Computed values

compound & symmetry & theory & result \\
\hline
HfFe$_4$B$_4$ (hafnium iron boride) & P4$_2$/nmc & r2SCAN & worst-axis ρ$_{0λ}$ 55.7 ×10⁻¹⁶ Ω m² \\
Rb$_3$Y$_2$PuO$_6$ (rubidium yttrium plutonium oxide) & C2/m & r2SCAN & electron effective mass m$_e$* along the b direction 0.67 m_0; electron mass 8° off the [10−1] direction 0.72 m_0; electron effective mass along [101] 0.88 m_0 \\
intermetallic MgCo$_2$Ga$_3$ & Cmcm & r2SCAN & N(E$_F$) 0.51 per eV per atom \\
Hf7ZrO16 & I-4m2 & r2SCAN & m$_e$* in the ab plane 1.1 m_0; electron effective mass along the c axis 2.6 m_0 \\